According to r2SCAN, the (110) surface plane of Sc4PdGa3 (P4/mmm) (7.0 Å thick film) has a near-Fermi-level density of states (DOS, window half-width ≈ 0.2 eV) of 0.985 states/eV per atom. At the HSE06 level, BaCo2Ga5 (Immm) shows a near-Fermi-level density of states (DOS, window half-width ≈ 0.2 eV) of 0.389 states/eV per atom.